First-principles data

freestanding (100)-oriented film of rocksalt MgO (Fm-3m, 8 cation layers thick), 2×2 lateral supercell (A = 35 Å²), top and bottom surfaces each carrying 4 HF; r²SCAN+rVV10 (remark: not checked against measurements); mean cation–anion bond length in cation layer 1 (numbered from the surface, average of the two faces) 2.009 Å; mean cation–anion bond length in cation layer 2 (numbered from the surface, average of the two faces) 2.096 Å; mean cation–anion bond length in cation layer 3 (numbered from the surface, average of the two faces) 2.095 Å; mean cation–anion bond length in cation layer 4 (numbered from the surface, average of the two faces) 2.094 Å
free-standing (112̄0)-cut membrane of corundum-structured Al₂O₃ (R3̄c) comprising 6 cationic layers, top and bottom surfaces each with 1 × (3 O removed, 2 N put in their place) per 36 Å² in-plane cell, indices in the 4.8 × 4.8 × 13.0 Å basis; r²SCAN+rVV10 (remark: not checked against measurements); mean cation–anion bond length in cation layer 1 (numbered from the surface, average of the two faces) 1.887 Å; mean cation–anion bond length in cation layer 2 (numbered from the surface, average of the two faces) 1.901 Å; mean cation–anion bond length in cation layer 3 (numbered from the surface, average of the two faces) 1.899 Å
a free-standing (11-20) film of 12 cation layers cut from hexagonal (P-3m1) La2O3, indexed on a 3.9 × 3.9 × 6.1 Å cell, bare; r²SCAN+rVV10 (remark: not checked against measurements); mean cation–anion bond length in cation layer 1 (numbered from the surface, average of the two faces) 2.330 Å; mean cation–anion bond length in cation layer 2 (numbered from the surface, average of the two faces) 2.465 Å; mean cation–anion bond length in cation layer 3 (numbered from the surface, average of the two faces) 2.454 Å; mean cation–anion bond length in cation layer 4 (numbered from the surface, average of the two faces) 2.444 Å; mean cation–anion bond length in cation layer 5 (numbered from the surface, average of the two faces) 2.450 Å; mean cation–anion bond length in cation layer 6 (numbered from the surface, average of the two faces) 2.451 Å
isolated TiO₂(101) slab of 4 cation layers cleaved from bulk anatase (I41/amd), 2×1 supercell of 39 Å², on each face 1 O sites each replaced by 2 Cl; r²SCAN+rVV10 (remark: not checked against measurements); mean cation–anion bond length in cation layer 1 (numbered from the surface, average of the two faces) 1.964 Å; mean cation–anion bond length in cation layer 2 (numbered from the surface, average of the two faces) 1.942 Å